{"formula": "O6 Sb1 Ta1 Ti1", "sg": "No. 9", "xc": "r2SCAN+U", "net magnetic moment μ [μB/atom]": 0.0}
{"formula": "Li3Mg2SbO6", "sg": "C2/m", "xc": "r2SCAN+rVV10", "net magnetic moment μ [μB/atom]": 0.0}
{"formula": "As1 In1 S4", "sg": "No. 82", "xc": "r2SCAN+rVV10", "net magnetic moment μ [μB/atom]": 0.0}
{"formula": "barium magnesium fluoride (Ba6Mg7F26)", "sg": "No. 71", "xc": "r2SCAN", "net magnetic moment μ [μB/atom]": 0.0}
{"formula": "C1 N1 Na1 O1", "sg": "No. 160", "xc": "r2SCAN+rVV10", "net magnetic moment μ [μB/atom]": 0.0}
{"formula": "zinc-blende CdSe", "sg": "No. 216", "xc": "r2SCAN", "net magnetic moment μ [μB/atom]": 0.0}
{"formula": "Fe9O10", "sg": "P-1", "xc": "r2SCAN+U", "net magnetic moment μ [μB/atom]": 0.3}
{"formula": "Bi2 I4 O13", "sg": "No. 19", "xc": "r2SCAN+rVV10", "net magnetic moment μ [μB/atom]": 0.0}
{"formula": "BaSbO3", "sg": "R-3", "xc": "r2SCAN", "net magnetic moment μ [μB/atom]": 0.0}
{"formula": "lithium chromium vanadium oxide (Li3Cr2VO6)", "sg": "No. 12", "xc": "r2SCAN+U", "remark": "the magnetic order is undecided", "net magnetic moment μ [μB/atom]": 0.3}
{"formula": "KPb4Se5", "sg": "C2/m", "xc": "r2SCAN+rVV10", "net magnetic moment μ [μB/atom]": 0.0}
{"formula": "intermetallic PtAg24Sn7", "sg": "No. 44", "xc": "r2SCAN", "net magnetic moment μ [μB/atom]": 0.0}
{"formula": "Heusler Co2FeSi", "experiment": "saturation moment per atom = 1.5 μB (L2_1, ordered bulk samples)", "xc": "r2SCAN", "net magnetic moment μ [μB/atom]": 1.5}
{"formula": "calcium zirconium tantalum carbide (CaZr7Ta8C16)", "sg": "No. 2", "xc": "r2SCAN", "net magnetic moment μ [μB/atom]": 0.0}
{"formula": "Na2Ni2B12O21", "sg": "C2/c", "xc": "r2SCAN", "net magnetic moment μ [μB/atom]": 0.0}
{"formula": "Ge1 O6 Te1 Zn1", "sg": "No. 102", "xc": "r2SCAN+rVV10", "net magnetic moment μ [μB/atom]": 0.0}
{"formula": "copper indium aluminum telluride (Cu2InAlTe4)", "sg": "No. 82", "xc": "HSEsol", "net magnetic moment μ [μB/atom]": 0.0}
{"formula": "lutetium titanium oxide (Lu4Ti3O12)", "sg": "No. 2", "xc": "r2SCAN", "net magnetic moment μ [μB/atom]": 0.0}
{"formula": "intermetallic La2MgCo2", "sg": "No. 65", "xc": "PBEsol", "net magnetic moment μ [μB/atom]": 0.0}
{"formula": "hafnium manganese arsenide (HfMnAs)", "sg": "No. 62", "xc": "r2SCAN+rVV10", "net magnetic moment μ [μB/atom]": 0.0}
{"formula": "SrCu4Sn2", "sg": "I4/mcm", "xc": "PBEsol", "net magnetic moment μ [μB/atom]": 0.0}
{"formula": "lithium scandium bromide (Li3ScBr6)", "sg": "No. 5", "xc": "r2SCAN+rVV10", "net magnetic moment μ [μB/atom]": 0.0}
{"formula": "intermetallic ScMg2Pt", "sg": "No. 225", "xc": "r2SCAN", "net magnetic moment μ [μB/atom]": 0.0}
{"formula": "strontium tin phosphide (SrSnP)", "sg": "No. 129", "xc": "r2SCAN+rVV10", "net magnetic moment μ [μB/atom]": 0.0}
{"formula": "MgIn2GeN4", "sg": "Pc", "xc": "r2SCAN", "net magnetic moment μ [μB/atom]": 0.0}
{"formula": "B2 C8 Hg1 N8", "sg": "No. 164", "xc": "HSE06+D3", "net magnetic moment μ [μB/atom]": 0.0}
{"formula": "Li2SnTeO6", "sg": "Pnn2", "xc": "HSE06+D3", "net magnetic moment μ [μB/atom]": 0.0}
{"formula": "ZnAlSiSb3", "sg": "Cm", "xc": "r2SCAN+rVV10", "net magnetic moment μ [μB/atom]": 0.0}
{"formula": "rhombohedral As2Te3", "xc": "optB86b-vdW", "net magnetic moment μ [μB/atom]": 0.0}
{"formula": "terbium titanium phosphide (TbTiP)", "sg": "No. 129", "xc": "r2SCAN", "remark": "4f moments left out", "net magnetic moment μ [μB/atom]": 0.2}
{"formula": "EuAg4Ga", "sg": "P-6m2", "xc": "r2SCAN", "net magnetic moment μ [μB/atom]": 1.2}
{"formula": "intermetallic NaNi2Al9", "sg": "No. 191", "xc": "r2SCAN", "net magnetic moment μ [μB/atom]": 0.0}